Cu–0.12% In with a grain size of 200 nm and Σ5(100) twist grain boundaries / DFT (PBE) / E_a of the host metal in the covered GB: 1.04 eV / ΔE (segregation): -0.752 eV
Zr-doped Cu (0.07% Zr, grain size d = 200 nm, Σ5(310) GBs) / our DFT code (PBE) with saddles / E_a of the host metal in the covered GB: 1.35 eV / solute retained in the grain interiors: 0.013 at% / ΔE (segregation): -1.63 eV / log10 lifetime (h): 6.40
Y-doped Al (0.155% Y, grain size d = 120 nm, Σ5(310) GBs) / PBE saddle and defect formation energies / E_a of the host metal in the covered GB: 1.05 eV
Cu with 0.23% Zr, 60 nm grains and Σ5(310) boundaries / DFT (PBE) / E_a of the host metal in the covered GB: 1.36 eV / ΔE (segregation): -1.80 eV
Cu with 0.1% Zr, 140 nm grains and Σ5(310) boundaries / our DFT code (PBE) with saddles / E_a of the host metal in the covered GB: 1.35 eV / solute retained in the grain interiors: 0.018 at% / ΔE (segregation): -1.63 eV / log10 lifetime (h): 6.39
Cu–0.072% Au with a grain size of 120 nm and Σ5(100) twist grain boundaries / VASP (PBEsol) with Borisov's relation / E_a of the host metal in the covered GB: 1.04 eV / solute retained in the grain interiors: 0.035 at% / ΔE (segregation): -0.489 eV / log10 lifetime (h): 3.17
In-doped Cu (0.3% In, grain size d = 80 nm, Σ5(310) GBs) / DFT (PBE) / E_a of the host metal in the covered GB: 1.08 eV / ΔE (segregation): -0.940 eV
Al with 0.1% Y, 200 nm grains and Σ5(310) boundaries / our DFT code (PBE) with saddles / E_a of the host metal in the covered GB: 1.13 eV / solute retained in the grain interiors: 0.036 at% / ΔE (segregation): -1.39 eV / log10 lifetime (h): 3.59
Sb-doped Cu (0.3% Sb, grain size d = 40 nm, Σ5(310) GBs) / our DFT code (PBE) with saddles / E_a of the host metal in the covered GB: 0.933 eV / solute retained in the grain interiors: 0.013 at% / ΔE (segregation): -0.923 eV / log10 lifetime (h): 2.09
Ca-doped Al (0.3% Ca, grain size d = 46 nm, Σ5(310) GBs) / VASP (PBEsol) with Borisov's relation / E_a of the host metal in the covered GB: 1.31 eV / solute retained in the grain interiors: 0.024 at% / ΔE (segregation): -1.36 eV / log10 lifetime (h): 3.61
Cu–0.18% Nb with a grain size of 200 nm and Σ5(100) twist grain boundaries / DFT (PBE) / E_a of the host metal in the covered GB: 1.18 eV / ΔE (segregation): -0.712 eV
Cu–0.09% Ta with a grain size of 40 nm and Σ5(100) twist grain boundaries / DFT (PBE) / E_a of the host metal in the covered GB: 1.18 eV / ΔE (segregation): -0.638 eV